Computed values

Crystal & Space group & Case & Functional & Result \\
\hline
InAl$_5$P$_3$As$_3$ & P3m1, #156 & - & WC & DOS near E$_F$ (about ±0.4 eV) 0.239 states/eV per atom \\
MnAuZn$_6$ & P4/mmm, #123 & - & HISS & DOS near E$_F$ (about ±0.4 eV) 0.214 states/eV per atom; spin polarisation in the vicinity of the Fermi level -11.61 %; largest on-site spin moment 4.326 μB \\
TaMoN & P4/nmm, #129 & Lu-on-Ta substitution, 1 of 8 replaced & HISS & DOS near E$_F$ (about ±0.4 eV) 0.180 states/eV per atom \\
BaZn$_2$GaP & I4mm, #107 & - & optPBE-vdW & DOS near E$_F$ (about ±0.4 eV) 0.200 states/eV per atom \\
SmRu$_3$B$_2$ & P6/mmm, #191 & - & N12 & DOS near E$_F$ (about ±0.4 eV) 1.455 states/eV per atom; spin polarisation in the vicinity of the Fermi level 53.83 %; largest on-site spin moment 5.365 μB \\
Zr7C3N4 & Cm & B substituting for C (site 2 of 3), 1 in 9 & GGA-PBEsol & DOS near E$_F$ (about ±0.4 eV) 0.238 states/eV per atom \\
HfTi$_2$C & Cmmm, #65 & neutral missing Ti atom, supercell of 36 atoms & SG4 & DOS near E$_F$ (about ±0.4 eV) 0.911 states/eV per atom \\
Mo$_2$Cr & P-3m1, #164 & - & TASK & DOS near E$_F$ (about ±0.4 eV) 0.673 states/eV per atom \\